Calculated properties

With HSE06, we obtain for Si in place of C close to the boundary between the SiO2 film and the 4H-SiC(1-100) substrate (4-fold Si-coordinated site in 4H-SiC, 2.1 Å away from interface 2) (remark: one site in one model; its depth differs with its charge) a total spin magnetisation in charge state +3 of 1 μ_B, a shortest bond length of the Si atom, to C, charge state +3 of 1.856 Å, an IAO-based partial atomic charge on Si at total charge +3 of 0.56 e and a largest local magnetic moment by Hirshfeld analysis, on Si, charge state +3 of 0.42 μ_B.